Calculations on the lithium-magnesium pair (Li$_{Zn}$–Mg$_{Zn}$) in InGaZnO$_{4}$ [P2/m] (Ga and Zn ordered in rows, charge +1, spin 1, about Cs symmetry) with HSE06 hybrid DFT yield a total spin population on the Ga atoms of -0.03 electrons, a total spin population on the In atoms of -0.01 electrons, a total spin population on the Li atoms of -0.01 electrons, a total spin population on the Mg atoms of 0.00 electrons, a total spin population on the O atoms of 2.05 electrons and a total spin population on the Zn atoms of 0.00 electrons. Calculations on the gallium-gallium pair (Ga$_{Ge}$–Ga$_{Ge}$) in rutile GeO$_{2}$ (charge 0, spin 1, about Cs symmetry) with r2SCAN on HSE06 geometries yield a total spin population on the Ga atoms of -0.02 electrons, a total spin population on the Ge atoms of -0.05 electrons and a total spin population on the O atoms of 2.07 electrons. Calculations on the zinc-lithium pair (Zn$_{Ga}$–Li$_{i}$) in beta-Ga$_{2}$O$_{3}$ (charge +2, spin 1, on the Ga site with 4 O at a mean 1.84 Å, about Cs symmetry) with HSE06 hybrid DFT yield a total spin population on the Ga atoms of -0.04 electrons, a total spin population on the Li atoms of 0.01 electrons, a total spin population on the O atoms of 2.04 electrons and a total spin population on the Zn atoms of 0.00 electrons. Calculations on Ga on Hf's site next to interstitial H in HfZrO4 [Pc] (polar orthorhombic phase, Hf and Zr in alternate (001) planes, charge -1, spin 1/2, about C1 symmetry) with r2SCAN on HSE06 geometries (remark: this charge is never the stable one) yield a total spin population on the Ga atoms of 0.31 electrons, a total spin population on the H atoms of 0.23 electrons, a total spin population on the Hf atoms of 0.03 electrons, a total spin population on the O atoms of 0.39 electrons and a total spin population on the Zr atoms of 0.06 electrons. Calculations on ruthenium in an interstitial position (Ru$_{i}$) in hexagonal GaN (charge +1, spin 1/2, about Cs symmetry) with PBEsol on HSE06 geometries (remark: this charge is never the stable one) yield a total spin population on the Ga atoms of 0.09 electrons, a total spin population on the N atoms of 0.29 electrons and a total spin population on the Ru atoms of 0.62 electrons. With r2SCAN on HSE06 geometries, we obtain for Ga on Ge's site next to S on Ge's site in diamond-cubic Ge [Fd-3m] (at the measured lattice, charge 0, spin 1/2, about C3v symmetry) (remark: the cell is far too small for this state; sensitive to the k-mesh) a total spin population on the Ga atoms of 0.01 electrons, a total spin population on the Ge atoms of 0.93 electrons and a total spin population on the S atoms of 0.06 electrons. Calculations on a tantalum dopant on a gallium site (Ta$_{Ga}$) in zinc-blende GaP (charge 0, spin 1, about Td symmetry) with DD-PBE0 on HSE06 geometries yield a total spin population on the Ga atoms of 0.33 electrons, a total spin population on the P atoms of 0.37 electrons and a total spin population on the Ta atoms of 1.30 electrons. Calculations on the gallium-germanium pair (Ga$_{Si}$–Ge$_{Si}$) in alpha-quartz SiO$_{2}$ (charge 0, spin 1/2, about C1 symmetry) with PBEsol on HSE06 geometries (remark: HSE06, which gave the structure, may spread the hole too far) yield a total spin population on the Ga atoms of -0.01 electrons, a total spin population on the Ge atoms of -0.01 electrons, a total spin population on the O atoms of 1.02 electrons and a total spin population on the Si atoms of 0.00 electrons.